DFT results

| Crystal | Space group | Case | Method | Remark | Result |
|---|---|---|---|---|---|
| Pb5SnSe4S2 | #10 | - | LAK | doubtful: it includes the strain energy of another functional's geometry | mixing energy relative to Pb5SnS6 and Pb5SnSe6 in the P2/m structure 11.10 meV/atom |
| YPt2Pd3 | R-3m | - | r2SCAN | - | calculated E_g 0.00 eV |
| SnTe2 | #164 | (10-10) surface plane, 11.1 Å film | rev-vdW-DF2 | - | work function 4.72 eV |
| HfMnSi | #62 | substitutional As on the Si site (As_Si), 25% As | PBEsol | doubtful: the average over energy may be far from the value at the Fermi level itself, and can even change the other way | spin polarization near E_F 15.75 % |
| H6AlO4I | #15 | substitutional Ge on the Al site (Ge_Al), 1 in 4 | r2SCAN+D3(BJ) | - | total magnetic moment per cell 1 μ_B; max. atomic spin moment m_s 0.258 μ_B |
| SrMg2InGe | #107 | - | HSE06 | doubtful: it includes the strain energy of another functional's geometry | formation enthalpy -0.42 eV per atom |
| WAlO4 | #14 | (010) surface plane, 6.8 Å film | TM | - | density of states within about 0.2 eV of the Fermi energy 0.425 states/eV per atom |
| Ni5B3 | #69 | substitutional Fe on the Ni site (Fe_Ni) (15-fold site), 1 in 20 | PBEsol | - | cell parameter a 7.266 Å; lattice parameter b 7.272 Å; unit-cell edge length c 10.15 Å; average bond length at the dopant site (15 nearest neighbors) 2.439 Å; per-atom volume change ΔV/V_0 -0.065 % |